DFT results

At the r2SCAN level, SrGa2 [No. 191] (ε_[1-100] = -1.5%, uniaxial) shows a minimum optical phonon frequency ω_min at the Γ point (imaginary modes negative) of 74.89 1/cm. At the PBE level, nickeline (NiAs) [P63/mmc] (+2% biaxial strain in the (10-10) plane, other dimensions held) shows a minimum optical phonon frequency ω_min at the Γ point (imaginary modes negative) of 110.9 1/cm. At the PBEsol level, Zr2CN [No. 123] shows a minimum optical phonon frequency ω_min at the Γ point (imaginary modes negative) of 215.8 1/cm. According to SevenNet-l3i5 (machine-learned potential), YInGaN3 [I4mm] has a minimum optical phonon frequency ω_min at the Γ point (imaginary modes negative) of -240.8 1/cm. At the PET-OMat-S (machine-learned potential) level, EuIn2Si2 [No. 99] shows a minimum optical phonon frequency ω_min at the Γ point (imaginary modes negative) of 56.17 1/cm. At the PET-OMAD-S (machine-learned potential) level, Ge2Bi2STe4 [No. 8] shows a minimum optical phonon frequency ω_min at the Γ point (imaginary modes negative) of -152.2 1/cm. At the r2SCAN level, hcp Cu [No. 194] shows a minimum optical phonon frequency ω_min at the Γ point (imaginary modes negative) of 109.4 1/cm. According to PBE, ordered Sn0.25Si0.75 [No. 115] (at the lattice parameters of GeSi3) has a minimum optical phonon frequency ω_min at the Γ point (imaginary modes negative) of 60.14 1/cm.